DFT results

compound  space group  theory  p-type doping limit above the VBM [eV]  n-type Fermi-level limit below EC [eV]
AlSiCN  P3m1  the study of doping limits (r²SCAN, against HSE06's band edges)  0.70  0.73